Computed values

r2SCAN+rVV10 predicts that foordite SnNb2O6(100) on a cubic ZrO2(110) substrate has a work of separation of 0.862 J/m², a shortest distance across of 2.08 Å and an interface dipole of 0.682 eV.

r2SCAN+rVV10 gives 3C-Ag(111) on a B2 TmTl(110) substrate, fit 2 a work of separation of 1.98 J/m², a shortest distance across of 2.81 Å and a contact potential of 0.726 eV.

r2SCAN+rVV10 predicts that B1 KF(100) on an orthorhombic ZnCl2(100) substrate has a work of separation of 0.544 J/m², a shortest distance across of 1.91 Å and an interface dipole of -2.44 eV.

r2SCAN+rVV10 predicts that B1 MgO(100) on a tetragonal InGaSb2(100) [zincblende (110)] substrate, fit 2 has a work of separation of 0.275 J/m², a shortest distance across of 3.30 Å and an interface dipole of -0.180 eV.

r2SCAN+rVV10 gives tetragonal SrWO4(101) on a trigonal SrZn2P2(0001) substrate a work of separation of 0.612 J/m², a shortest distance across of 2.08 Å and an interface dipole of -1.58 eV.

r2SCAN+rVV10 predicts that pyroxene-type BiGaO3(001) on a hexagonal GaN(11-20) substrate has a work of separation of 1.98 J/m², a shortest distance across of 1.89 Å and an interface dipole of 0.194 eV.

r2SCAN+rVV10 gives cubic CaS(100) on a tetragonal Ga2AsP(100) [zincblende (110)] substrate, fit 2 a work of separation of 0.360 J/m², a shortest distance across of 2.49 Å and an interface dipole of -1.15 eV.

r2SCAN+rVV10 gives cubic RbBr(110) on a cubic La2O3(110) substrate a work of separation of 0.435 J/m², a shortest distance across of 2.78 Å and an interface dipole of 0.468 eV.